Computed values

Q: What does LDA+SOC give for PbSe6TeZr [Cm, no. 8] (remark: doubtful: it includes the strain energy of another functional's geometry)?
A: The mixing energy relative to Pb2TeSe6 and Zr2TeSe6 in the C2/m structure is 60.97 meV/atom.